Simulation summary

We ran r2SCAN+SOC on YThN<sub>2</sub> (yttrium thorium nitride) (space group P4/mmm) and found that its density of states N(E) averaged over approximately E<sub>F</sub> ± 0.4 eV is 0.256 states/eV per atom and its energy of mixing ΔE<sub>mix</sub> (reference states: ThN and YN, both in space group Fm-3m) is 22.31 meV per atom.
We ran DFT (r2SCAN) on chlorine substituting for tellurium (Cl<sub>Te</sub>) (site 2 of 2) in tetraindium tritelluride (In<sub>4</sub>Te<sub>3</sub>) (space group R-3m) (x_Cl = 16.7%) and found that its density of states N(E) averaged over approximately E<sub>F</sub> ± 0.4 eV is 0.339 states/eV per atom.